Task: estimate the r2SCAN result for VIrSi2 in Pmc21, #26 (-2% isotropic strain within the (001) plane).
Answer: DOS near EF (about ±0.2 eV) 0.433 states/eV per atom, energy difference ΔE with respect to the unstrained lattice 10.71 meV/atom and avg. in-plane stress (+ = tension) -6.286 GPa

Q: What does PBEsol give for Pd2Au3In2Sn3 in P2/m, #10?
A: The DOS near EF (about ±0.2 eV) is 0.404 states/eV per atom.